Calculations on the dissociative attachment process e + OsO2Cl2 → Cl + OsO2Cl⁻ in the gas phase with r2SCAN-D4//ωB97X-D3(BJ) (remark: not checked against measurements) yield a thermochemical threshold at 0 K of 0.11 eV. With B2GP-PLYP-D3(BJ)//ωB97X-D3(BJ), we obtain for the dissociative attachment process e + IrO2I2 → O + IrOI2⁻ in the gas phase (remark: not checked against measurements; spin-contaminated) a thermochemical threshold at 0 K of 0.69 eV. Calculations on the NCC⁺ + CH + 2e⁻ channel in electron ionization of gas-phase HC3N (parent molecule: cyanoacetylene) with ωB97M-V//ωB97X-D3(BJ) yield a thermochemical threshold at 0 K of 20.02 eV. Calculations on the SeCl⁺ + SiH3 + 2e⁻ channel in electron ionization of gas-phase Se(SiH3)Cl with r2SCAN-D4//ωB97X-D3(BJ) (remark: not checked against measurements) yield a thermochemical threshold at 0 K of 12.08 eV.